Calculated properties

| Compound | System | Theory | Remark | Stable charge state at the VBM of GaN [e] | Equilibrium charge state with EF at the conduction band edge of GaN [e] |
|---|---|---|---|---|---|
| near-interfacial nitrogen vacancy in the Si3N4/GaN(1-100) system | 3.4-Å depth into GaN relative to interface 2, bonded to 4 Ga atoms | TASK | one site in one model; shallow levels aren't counted | 1 | -1 |